| Formula | Space group | System | Functional | Result |
|---|---|---|---|---|
| GaAl2As3 | P3m1, #156 | - | SevenNet-0 (machine-learned potential) | volume 23.6 Å³ per atom |
| GaB7N4P4 | Pmm2, #25 | at 3 gigapascals | PBE+D3(BJ) | longest distance from B to its first shell of neighbours 1.771 Å; change in volume -7.708 % |